Relaxed structures from a DFT study of Al on Zn's site next to N on O's site in ZnO (P63mc)

They can include metastable forms and reference structures, such as a clean host or a free molecule. Learned potentials proposed many of the starting structures, and made any amorphous part.

A periodic cell (AlNO149Zn149, charge +1, net moment 1 μB), relaxed in HSEsol:
300
Lattice="16.0773 0 0 -8.0386 13.9233 0 0 0 15.5023" pbc="T T T"
Zn 6.433 1.856 0.006
Zn 9.646 1.857 0.032
Zn 12.858 1.856 0.007
Zn -1.61 10.209 -0.001
Zn 1.607 10.207 0.005
Zn 4.824 10.209 -0.001
Zn -3.217 12.994 0.002
Zn 0 12.996 0.014
Zn 3.214 12.996 0.014
Zn 6.431 12.994 0.002
O -0.004 1.854 1.962
O 3.218 1.854 1.962
O 6.438 1.855 1.971
O 9.646 1.861 1.988
O 12.853 1.855 1.971
O -1.613 4.638 1.961
O 1.607 4.64 1.957
O 4.827 4.638 1.961
O 8.044 4.636 1.963
O 11.248 4.636 1.963
O -3.219 7.425 1.956
O -0.001 7.427 1.958
O 3.215 7.427 1.958
O 6.433 7.425 1.955
O 9.646 7.423 1.954
O -4.824 10.211 1.958
O -1.608 10.215 1.964
O 1.607 10.217 1.969
O 4.822 10.215 1.964
O 8.038 10.211 1.958
O -6.432 12.996 1.96
O -3.213 12.997 1.967
O 0.002 13.005 1.978
O 3.212 13.005 1.978
O 6.427 12.997 1.967
Zn 1.607 0.928 2.578
Zn 4.823 0.93 2.585
Zn 8.037 0.93 2.611
Zn 11.254 0.93 2.611
Zn 14.468 0.93 2.585
Zn 0 3.713 2.575
Zn 3.214 3.713 2.574
Zn 6.431 3.714 2.586
Zn 9.646 3.719 2.605
Zn 12.86 3.714 2.586
Zn -1.609 6.499 2.572
Zn 1.607 6.498 2.574
Zn 4.823 6.499 2.572
Zn 8.038 6.5 2.575
Zn 11.253 6.5 2.575
Zn -3.217 9.283 2.575
Zn -0.001 9.282 2.579
Zn 3.215 9.282 2.579
Zn 6.431 9.283 2.575
Zn 9.646 9.282 2.573
Zn -4.825 12.067 2.577
Zn -1.608 12.068 2.587
Zn 1.607 12.068 2.595
Zn 4.822 12.068 2.587
Zn 8.039 12.067 2.577
O 1.607 0.929 4.545
O 0 3.712 4.541
O 3.214 3.712 4.541
O -1.608 6.5 4.539
O 1.607 6.499 4.54
O 4.822 6.5 4.539
O 8.037 6.502 4.544
O 11.254 6.502 4.544
O -3.215 9.287 4.541
O -0.001 9.285 4.545
O 3.215 9.285 4.545
O 6.429 9.287 4.541
O 9.646 9.285 4.54
O -4.823 12.07 4.544
O 8.037 12.07 4.544
O 4.828 0.933 4.554
O 8.047 0.939 4.583
O 11.245 0.939 4.584
O 14.463 0.933 4.554
O 6.432 3.713 4.557
O 9.646 3.722 4.579
O 12.859 3.713 4.557
O -1.603 12.075 4.556
O 1.607 12.075 4.565
O 4.817 12.075 4.556
Zn 0.002 1.858 5.162
Zn 3.212 1.858 5.162
Zn 6.425 1.86 5.18
Zn 9.646 1.871 5.192
Zn 12.866 1.86 5.181
Zn -1.601 4.647 5.155
Zn 1.607 4.643 5.157
Zn 4.815 4.647 5.155
Zn 8.027 4.656 5.164
Zn 11.264 4.656 5.164
Zn -3.211 7.433 5.156
Zn 0.001 7.427 5.157
Zn 3.213 7.427 5.157
Zn 6.425 7.433 5.156
Zn 9.646 7.433 5.158
Zn -4.824 10.213 5.158
Zn -1.608 10.212 5.161
Zn 1.607 10.208 5.161
Zn 4.822 10.212 5.161
Zn 8.038 10.213 5.158
Zn -6.432 12.996 5.161
Zn -3.219 12.996 5.163
Zn -0.001 12.996 5.182
Zn 3.215 12.996 5.182
Zn 6.433 12.996 5.163
O -0.003 1.857 7.13
O 3.217 1.857 7.13
O -1.603 4.646 7.122
O 1.607 4.643 7.123
O 4.817 4.646 7.122
O 8.033 4.653 7.146
O 11.258 4.652 7.146
O -3.21 7.432 7.124
O 0.002 7.429 7.124
O 3.212 7.429 7.124
O 6.424 7.432 7.124
O 9.646 7.428 7.126
O -4.823 10.211 7.126
O -1.604 10.218 7.129
O 1.607 10.215 7.13
O 4.818 10.218 7.129
O 8.037 10.212 7.126
O -6.432 12.996 7.128
O -3.215 12.997 7.131
O 6.429 12.997 7.131
O 6.442 1.855 7.159
O 9.646 1.902 7.201
O 12.849 1.855 7.159
O 0.004 13.017 7.16
O 3.21 13.017 7.16
Zn 1.607 0.928 7.745
Zn 4.815 0.925 7.748
Zn 14.476 0.926 7.748
Zn 0.004 3.716 7.744
Zn 3.21 3.715 7.744
Zn 6.41 3.722 7.745
Zn 12.881 3.722 7.745
Zn 9.645 3.771 7.712
Zn -1.603 6.503 7.743
Zn 1.607 6.498 7.743
Zn 4.817 6.503 7.743
Zn 8.03 6.526 7.748
Zn 11.261 6.526 7.748
Zn -3.213 9.289 7.743
Zn 0 9.281 7.744
Zn 3.214 9.281 7.744
Zn 6.427 9.289 7.743
Zn 9.646 9.289 7.744
Zn -4.826 12.066 7.744
Zn -1.613 12.067 7.746
Zn 4.827 12.068 7.746
Zn 8.04 12.066 7.744
Zn 8.036 0.935 7.762
Zn 11.255 0.935 7.761
Zn 1.607 12.058 7.751
O 1.607 0.925 9.712
O 4.852 0.925 9.717
O 14.44 0.925 9.717
O 0.003 3.705 9.709
O 3.211 3.705 9.709
O 6.403 3.705 9.707
O 12.888 3.705 9.707
O -1.607 6.498 9.708
O 1.607 6.496 9.71
O 4.821 6.498 9.708
O 8.034 6.485 9.712
O 11.258 6.484 9.712
O -3.215 9.283 9.71
O -0.003 9.285 9.711
O 3.217 9.285 9.711
O 6.429 9.283 9.71
O 9.646 9.273 9.709
O -4.822 12.065 9.711
O -1.6 12.081 9.715
O 1.607 12.064 9.718
O 4.814 12.081 9.715
O 8.036 12.065 9.711
O 8.172 0.969 9.787
O 11.119 0.969 9.787
N 9.646 3.571 9.809
Zn -0.006 1.851 10.327
Zn 3.22 1.851 10.327
Zn 6.432 1.867 10.339
Zn 12.86 1.868 10.339
Zn -1.59 4.647 10.333
Zn 1.607 4.639 10.329
Zn 4.804 4.647 10.332
Zn 8.03 4.617 10.287
Zn 11.262 4.617 10.288
Zn -3.213 7.425 10.329
Zn 0.001 7.426 10.329
Zn 3.213 7.426 10.329
Zn 6.427 7.425 10.329
Zn 9.646 7.417 10.328
Zn -4.826 10.206 10.33
Zn -1.61 10.21 10.33
Zn 1.607 10.196 10.335
Zn 4.825 10.21 10.33
Zn 8.04 10.206 10.33
Zn -6.432 12.991 10.331
Zn -3.222 12.989 10.339
Zn 6.436 12.989 10.339
Al 9.646 1.793 10.364
Zn 0.002 12.96 10.351
Zn 3.212 12.96 10.351
O 9.646 1.825 12.149
O -0.006 1.852 12.291
O 3.22 1.852 12.291
O 6.445 1.851 12.294
O 12.847 1.852 12.294
O -1.609 4.637 12.296
O 1.607 4.637 12.294
O 4.823 4.637 12.296
O 8.042 4.623 12.261
O 11.25 4.623 12.262
O -3.217 7.419 12.293
O -0.001 7.424 12.293
O 3.215 7.424 12.293
O 6.431 7.419 12.293
O 9.646 7.415 12.291
O -4.824 10.207 12.294
O -1.608 10.211 12.294
O 1.607 10.208 12.298
O 4.822 10.211 12.294
O 8.038 10.207 12.294
O -6.432 12.993 12.295
O -3.212 12.994 12.3
O 0.005 12.993 12.304
O 3.209 12.993 12.304
O 6.426 12.994 12.3
Zn 1.607 0.927 12.911
Zn 4.822 0.926 12.919
Zn 8.023 0.91 12.932
Zn 11.269 0.91 12.932
Zn 14.47 0.926 12.919
Zn 0.002 3.709 12.915
Zn 3.213 3.709 12.915
Zn 6.426 3.714 12.914
Zn 9.646 3.713 12.897
Zn 12.866 3.714 12.914
Zn -1.606 6.496 12.915
Zn 1.607 6.495 12.913
Zn 4.82 6.496 12.915
Zn 8.037 6.488 12.902
Zn 11.254 6.488 12.902
Zn -3.217 9.278 12.913
Zn -0.002 9.278 12.918
Zn 3.216 9.277 12.918
Zn 6.431 9.278 12.913
Zn 9.646 9.276 12.911
Zn -4.825 12.063 12.916
Zn -1.613 12.059 12.927
Zn 1.607 12.051 12.937
Zn 4.827 12.059 12.927
Zn 8.039 12.063 12.916
O 9.646 3.692 14.847
O 1.607 0.928 14.876
O 4.831 0.929 14.882
O 8.052 0.933 14.875
O 11.24 0.933 14.875
O 14.46 0.929 14.882
O -0.003 3.71 14.879
O 3.217 3.71 14.879
O 6.437 3.708 14.875
O 12.854 3.708 14.875
O -1.61 6.494 14.879
O 1.607 6.496 14.877
O 4.824 6.494 14.879
O 8.04 6.483 14.867
O 11.251 6.483 14.867
O -3.215 9.28 14.877
O 0 9.284 14.881
O 3.214 9.284 14.881
O 6.43 9.28 14.877
O 9.646 9.277 14.875
O -4.822 12.067 14.88
O -1.603 12.071 14.888
O 1.607 12.07 14.894
O 4.817 12.071 14.888
O 8.036 12.067 14.88
Zn -0.001 1.853 15.499
Zn 3.215 1.853 15.499
Zn -1.61 4.638 15.497
Zn 1.607 4.639 15.494
Zn 4.825 4.638 15.497
Zn 8.044 4.634 15.5
Zn 11.248 4.634 15.5
Zn -3.22 7.422 15.492
Zn -0.001 7.424 15.496
Zn 3.215 7.424 15.496
Zn 6.434 7.421 15.492
Zn 9.646 7.42 15.489
Zn -4.825 10.208 15.495
Zn 8.039 10.208 15.495
Zn -6.432 12.994 15.497

A periodic cell (AlNO149Zn149), relaxed in HSEsol:
300
Lattice="16.0773 0 0 -8.0386 13.9233 0 0 0 15.5023" pbc="T T T"
Zn 3.215 1.856 0.001
Zn 6.433 1.856 0
Zn 4.822 4.642 0.005
Zn 8.039 4.639 0
Zn 6.431 7.426 0.001
Zn 9.647 7.426 0.002
Zn -3.215 12.994 0.002
O 12.858 1.857 1.931
O 3.213 12.998 1.931
O 0 1.857 1.957
O 3.217 1.855 1.966
O 6.432 1.857 1.963
O 9.642 1.859 1.954
O -1.61 4.641 1.96
O 1.608 4.641 1.962
O 4.826 4.639 1.97
O 8.038 4.639 1.963
O 11.249 4.641 1.955
O -3.219 7.425 1.964
O -0.002 7.427 1.963
O 3.215 7.425 1.962
O 6.433 7.425 1.966
O 9.646 7.423 1.968
O -4.823 10.21 1.964
O -1.609 10.213 1.964
O 1.606 10.212 1.96
O 4.823 10.209 1.957
O 8.039 10.21 1.962
O -6.431 12.995 1.962
O -3.214 12.996 1.968
O -0.002 12.999 1.955
O 6.431 12.995 1.952
Zn 1.604 0.928 2.581
Zn 4.825 0.929 2.588
Zn 8.038 0.927 2.584
Zn 11.257 0.926 2.558
Zn 14.463 0.93 2.564
Zn -0.002 3.712 2.578
Zn 3.214 3.712 2.583
Zn 6.433 3.711 2.591
Zn 9.647 3.714 2.584
Zn 12.858 3.707 2.571
Zn -1.609 6.497 2.58
Zn 1.606 6.498 2.58
Zn 4.822 6.499 2.583
Zn 8.038 6.496 2.588
Zn 11.254 6.493 2.587
Zn -3.215 9.282 2.583
Zn 0 9.284 2.58
Zn 3.215 9.284 2.578
Zn 6.429 9.285 2.581
Zn 9.645 9.282 2.582
Zn -4.824 12.067 2.582
Zn -1.604 12.069 2.587
Zn 1.61 12.072 2.571
Zn 4.818 12.071 2.564
Zn 8.035 12.069 2.579
O 1.606 0.929 4.546
O 8.035 0.925 4.546
O 11.254 0.928 4.514
O 14.467 0.928 4.529
O -0.002 3.712 4.543
O 3.215 3.712 4.548
O 9.647 3.717 4.546
O 12.856 3.713 4.536
O -1.609 6.497 4.546
O 1.607 6.498 4.545
O 4.823 6.498 4.548
O -3.215 9.282 4.549
O -0.001 9.283 4.546
O 3.215 9.284 4.543
O 6.429 9.283 4.546
O 9.645 9.281 4.548
O -4.823 12.068 4.548
O 1.605 12.072 4.536
O 4.821 12.069 4.529
O 8.036 12.068 4.545
O 4.827 0.931 4.555
O 6.435 3.71 4.56
O 8.038 6.493 4.555
O 11.254 6.492 4.554
O -1.603 12.07 4.554
Zn 9.655 1.851 5.148
Zn -0.009 1.853 5.162
Zn 3.212 1.856 5.166
Zn 6.436 1.853 5.179
Zn 12.855 1.85 5.157
Zn -1.613 4.637 5.16
Zn 1.604 4.641 5.163
Zn 4.821 4.642 5.164
Zn 8.044 4.638 5.179
Zn 11.256 4.634 5.177
Zn -3.215 7.424 5.167
Zn -0.001 7.426 5.163
Zn 3.213 7.429 5.163
Zn 6.43 7.429 5.166
Zn 9.647 7.426 5.166
Zn -4.824 10.211 5.166
Zn -1.607 10.211 5.167
Zn 1.609 10.217 5.16
Zn 4.821 10.219 5.162
Zn 8.036 10.213 5.165
Zn -6.435 12.995 5.165
Zn -3.215 12.994 5.166
Zn 0.006 12.997 5.177
Zn 3.217 13.004 5.157
Zn 6.424 12.999 5.161
O -0.005 1.854 7.127
O 3.216 1.855 7.133
O 9.639 1.86 7.097
O 12.855 1.851 7.106
O -1.612 4.639 7.124
O 1.606 4.641 7.128
O 4.823 4.641 7.13
O -3.219 7.424 7.134
O -0.002 7.427 7.129
O 3.214 7.427 7.128
O 6.433 7.426 7.133
O 9.648 7.426 7.133
O -4.823 10.21 7.132
O -1.608 10.214 7.134
O 1.607 10.215 7.124
O 4.822 10.216 7.127
O 8.038 10.212 7.13
O -6.433 12.995 7.13
O -3.215 12.993 7.133
O 3.216 13.003 7.106
O 6.427 12.997 7.125
O 6.442 1.849 7.154
O 8.05 4.635 7.154
O 11.244 4.63 7.152
O 0.004 13.009 7.152
Zn 1.6 0.929 7.747
Zn 4.82 0.925 7.747
Zn 8.065 0.938 7.749
Zn -0.004 3.711 7.744
Zn 3.212 3.713 7.746
Zn 6.427 3.715 7.746
Zn 9.65 3.685 7.749
Zn -1.608 6.492 7.747
Zn 1.606 6.498 7.747
Zn 4.821 6.5 7.746
Zn 8.04 6.501 7.747
Zn 11.254 6.493 7.749
Zn -3.215 9.282 7.749
Zn 0.004 9.284 7.747
Zn 3.215 9.287 7.744
Zn 6.426 9.288 7.747
Zn 9.644 9.285 7.748
Zn -4.827 12.067 7.748
Zn -1.605 12.069 7.749
Zn 8.03 12.071 7.747
Zn 11.25 0.93 7.836
Zn 14.453 0.933 7.752
Zn 12.867 3.691 7.752
Zn 1.629 12.073 7.752
Zn 4.811 12.079 7.752
O 1.613 0.929 9.713
O 4.844 0.93 9.716
O 14.467 0.94 9.716
O 0.007 3.715 9.709
O 3.218 3.71 9.712
O 6.427 3.715 9.713
O 12.878 3.727 9.712
O -1.609 6.501 9.711
O 1.608 6.497 9.713
O 4.827 6.496 9.712
O 8.047 6.478 9.716
O 11.239 6.467 9.719
O -3.215 9.282 9.716
O -0.004 9.281 9.711
O 3.217 9.275 9.709
O 6.432 9.277 9.713
O 9.646 9.279 9.715
O 1.603 12.046 9.712
O -4.821 12.069 9.715
O -1.589 12.095 9.719
O 4.811 12.063 9.716
O 8.033 12.07 9.713
O 8.146 1.027 9.777
N 11.137 0.996 9.768
O 9.614 3.57 9.777
Al 9.658 1.849 10.333
Zn 12.793 1.826 10.309
Zn -0.007 1.857 10.328
Zn 3.218 1.854 10.33
Zn 6.425 1.871 10.34
Zn -1.6 4.641 10.33
Zn 1.609 4.641 10.331
Zn 4.816 4.645 10.333
Zn 8.023 4.638 10.34
Zn 11.264 4.608 10.324
Zn -3.223 7.417 10.325
Zn -0.002 7.426 10.33
Zn 3.216 7.424 10.331
Zn 6.434 7.424 10.33
Zn 9.647 7.426 10.336
Zn -4.825 10.211 10.333
Zn -1.604 10.221 10.325
Zn 1.611 10.204 10.33
Zn 4.819 10.216 10.328
Zn 8.035 10.215 10.33
Zn -6.437 12.996 10.33
Zn -3.216 12.994 10.336
Zn 0.034 13.002 10.324
Zn 6.413 13.005 10.322
Zn 3.207 13.07 10.309
O 9.609 1.877 12.143
O 0.008 1.859 12.295
O 3.22 1.857 12.295
O 6.428 1.862 12.298
O 12.874 1.871 12.312
O -1.602 4.65 12.297
O 1.61 4.642 12.297
O 4.821 4.642 12.298
O 8.033 4.64 12.298
O 11.246 4.634 12.287
O -3.22 7.425 12.292
O -0.001 7.426 12.296
O 3.216 7.423 12.297
O 6.432 7.421 12.295
O 9.645 7.424 12.299
O -4.824 10.21 12.298
O -1.609 10.215 12.292
O 1.603 10.201 12.297
O 4.825 10.202 12.295
O 8.04 10.208 12.296
O -6.428 12.994 12.296
O -3.215 12.997 12.299
O 0.002 13.005 12.287
O 3.209 12.976 12.312
O 6.432 12.994 12.292
Zn 11.26 0.924 12.844
Zn 1.609 0.928 12.913
Zn 4.819 0.927 12.921
Zn 8.028 0.927 12.909
Zn 14.472 0.93 12.903
Zn 0 3.713 12.913
Zn 3.213 3.712 12.918
Zn 6.421 3.718 12.925
Zn 9.641 3.722 12.909
Zn 12.87 3.718 12.908
Zn -1.609 6.502 12.915
Zn 1.606 6.498 12.915
Zn 4.822 6.5 12.918
Zn 8.037 6.501 12.921
Zn 11.254 6.494 12.912
Zn -3.215 9.282 12.912
Zn -0.004 9.28 12.915
Zn 3.215 9.281 12.913
Zn 6.432 9.281 12.913
Zn 9.646 9.283 12.917
Zn -4.824 12.066 12.917
Zn -1.605 12.068 12.912
Zn 1.607 12.056 12.908
Zn 4.823 12.064 12.903
Zn 8.037 12.068 12.909
O 11.236 0.939 14.822
O 1.611 0.928 14.88
O 4.826 0.929 14.884
O 8.043 0.935 14.86
O 14.471 0.927 14.874
O 0 3.714 14.88
O 3.217 3.712 14.884
O 6.431 3.713 14.885
O 9.642 3.705 14.86
O 12.858 3.721 14.875
O -1.61 6.5 14.881
O 1.607 6.498 14.881
O 4.824 6.496 14.884
O 8.04 6.494 14.884
O 11.251 6.496 14.876
O -3.216 9.282 14.879
O -0.004 9.283 14.881
O 3.214 9.281 14.88
O 6.432 9.279 14.88
O 9.647 9.28 14.883
O -4.822 12.067 14.883
O -1.608 12.07 14.876
O 1.599 12.066 14.875
O 4.825 12.066 14.874
O 8.041 12.065 14.876
Zn -0.002 1.856 15.493
Zn 9.65 1.854 15.5
Zn 12.852 1.853 15.463
Zn -1.609 4.641 15.497
Zn 1.606 4.641 15.499
Zn 11.251 4.64 15.494
Zn -3.219 7.425 15.5
Zn -0.002 7.426 15.499
Zn 3.215 7.426 15.499
Zn -4.823 10.21 15.5
Zn -1.609 10.213 15.5
Zn 1.606 10.211 15.497
Zn 4.823 10.212 15.493
Zn 8.038 10.211 15.499
Zn -6.432 12.995 15.499
Zn -0.001 12.998 15.494
Zn 3.213 13.004 15.463
Zn 6.431 12.995 15.489
